First-principles data

According to r2SCAN on HSE06 geometries, B on N's site next to Si on B's site in h-BN (space group P63/mmc) (at the measured lattice, charge 0, spin 1/2, about Cs symmetry, nucleus: N with 3 B at 1.44 to 1.45 Å, 2.92 Å from the atom with the most spin, mean of 2 alike) has a quadrupole coupling eQVzz/h of ¹⁴N of -0.05 MHz and a net spin on the atom (in its Voronoi cell) of 0.036 electrons.
At the DD-PBE0 on HSE06 geometries level, the complex formed by the nitrogen self-interstitial and scandium replacing aluminum in wurtzite AlN (charge 0, spin 1/2, about Cs symmetry, nucleus: N with 4 Al at 1.87 to 1.90 Å, 2.74 Å from the atom with the most spin, mean of 2 alike) (remark: the sign means little, as η is near 1) shows a quadrupole coupling eQVzz/h of ¹⁴N of 0.30 MHz.